{"compound": "Mg4STeSe2", "space_group": "Amm2", "method": "SevenNet-l3i5 (machine-learned potential)", "polycrystalline shear wave velocity [km s⁻¹]": 2.430, "elastic Debye temperature θD [K]": 267.6}
{"compound": "hexagonal YFCl2", "space_group": "P63/mmc", "system": "at the lattice parameters of YFBr2", "method": "DFT-LDA", "softest optical mode frequency at q = 0 (negative if unstable) [1/cm]": -48.05}
{"compound": "Hf2Mo", "space_group": "I4/mmm", "method": "PBEsol+DMFT", "largest paramagnetic-state d-shell local moment at long times [μ_B]": 0.147, "highest instantaneous on-site magnetic moment of the d electrons [μ_B]": 1.722, "m*/m_band": 1.046}
{"compound": "Sn2Ge3SiN8", "space_group": "R3m", "method": "DFT (r2SCAN)", "remark": "doubtful", "reciprocal of the direction-averaged inverse hole effective mass [m0]": 1.461}
{"compound": "Fe3GaSi2", "space_group": "P6/mmm", "system": "+1.6% biaxial strain in the (0001) plane, other dimensions held", "method": "HSE03", "calculated energy band gap [eV]": 0.00}
{"compound": "SrCuBi", "space_group": "I41md", "method": "PET-OMat-S (machine-learned potential)", "remark": "without LO-TO splitting", "ω_max(Γ) [1/cm]": 157}
{"compound": "tetragonal MgZnSe2", "space_group": "I-42d", "method": "DFT (PBEsol)", "reciprocal of the direction-averaged inverse hole effective mass [m0]": 0.350, "Hill-averaged shear modulus GH [GPa]": 20.15, "E_VRH [GPa]": 53.91, "C11 [GPa]": 72.60, "C12 [GPa]": 46.85, "C13 [GPa]": 47.64}
{"compound": "tetragonal Ti2NiPd5", "space_group": "I4/mmm", "method": "PET-OMat-S (machine-learned potential)", "bulk modulus K [GPa]": 177}